DFT results

BrCu$_3$FGaLa$_5$Si$_4$ (R3m) | r2SCAN+rVV10 | shear modulus 35 GPa | Young's modulus 91 GPa
NbNiO$_4$ (C2/m) | r2SCAN meta-GGA | elongation of the equilibrium shape 1.02 | flatness of the equilibrium shape 1.11 | share of the equilibrium shape on its main form of face 34 % | mean surface energy of the equilibrium shape 0.79 J/m² | formation energy of a 5 nm particle -1.994 eV per atom | sphericity of the equilibrium shape 0.87